Computed values

Compound & Case & Theory & Remark & Isotropic component of the tin-119 hyperfine tensor [MHz] & ¹¹⁹Sn dipolar hyperfine coupling T (A∥ = a_iso + 2T) [MHz] \\
\hline
rutile SnO2 & nearest-neighbor Nb_Sn–V_Sn pair, charge -2, spin 1/2, about C1 symmetry, nucleus: Sn with 6 O at 1.94 to 2.10 Å, 4.73 Å from the atom with the most spin & DD-PBE0 on HSE06 geometries & the isotropic part lacks core polarization & 12.9 & -1.12 \\